{"formula": "wurtzite GaN", "sg": "No. 186", "case": "defect pair of a Cd atom occupying a Ga lattice site and a Cd atom occupying a Ga lattice site, charge -1, spin 1/2, about Cs symmetry, nucleus: Ga with 4 N at 1.90 to 1.96 Å, 3.09 Å from the atom with the most spin", "xc": "DD-PBE0 on HSE06 geometries", "remark": "the isotropic part lacks core polarization", "isotropic hf interaction constant a of ⁶⁹Ga [MHz]": -14.1, "dipolar hyperfine coupling T(⁶⁹Ga) (A∥ = A_iso + 2T) [MHz]": -0.32}
{"formula": "beta-Ga2O3", "sg": "No. 12", "case": "Be atom occupying a Ga lattice site, charge +1, spin 1, on the Ga site with 4 O at a mean 1.84 Å, about C1 symmetry, nucleus: Ga with 4 O at 1.83 to 1.87 Å, 5.13 Å from the atom with the most spin", "xc": "HSE06 hybrid DFT", "remark": "a lower, rearranged state exists; the isotropic part lacks core polarization", "isotropic hf interaction constant a of ⁶⁹Ga [MHz]": -12.6, "dipolar hyperfine coupling T(⁶⁹Ga) (A∥ = A_iso + 2T) [MHz]": 0.32}
{"formula": "zincblende GaAs", "case": "Ta atom occupying a Ga lattice site, charge 0, spin 1, about Td symmetry, nucleus: Ga with 4 As at 2.45 Å, 8.03 Å from the atom with the most spin, mean of 12 alike", "xc": "PBEsol on HSE06 geometries", "remark": "the isotropic part lacks core polarization", "isotropic hf interaction constant a of ⁶⁹Ga [MHz]": 4.48, "dipolar hyperfine coupling T(⁶⁹Ga) (A∥ = A_iso + 2T) [MHz]": 0.17}
{"formula": "4H-SiC", "case": "defect pair of a Ga atom occupying a Si lattice site and an O interstitial, 4H polytype, charge 0, spin 1/2, on the quasi-cubic site of Si, about Cs symmetry, nucleus: Ga with 3 C at 1.94 to 1.96 Å and 1 O at 2.01 Å, part of the defect, 2.45 Å from the atom with the most spin", "xc": "PBEsol on HSE06 geometries", "remark": "rough, as it's sensitive to the k-mesh; the isotropic part lacks core polarization", "isotropic hf interaction constant a of ⁶⁹Ga [MHz]": -9.01, "dipolar hyperfine coupling T(⁶⁹Ga) (A∥ = A_iso + 2T) [MHz]": 4.64}
{"formula": "3C-GaP", "case": "Ti atom occupying a Ga lattice site, charge -1, spin 1, about Td symmetry, nucleus: Ga with 4 P at 2.33 to 2.37 Å, 3.87 Å from the atom with the most spin, mean of 12 alike", "xc": "HSE06 hybrid DFT", "remark": "the isotropic part lacks core polarization", "isotropic hf interaction constant a of ⁶⁹Ga [MHz]": 59.9, "dipolar hyperfine coupling T(⁶⁹Ga) (A∥ = A_iso + 2T) [MHz]": 1.43}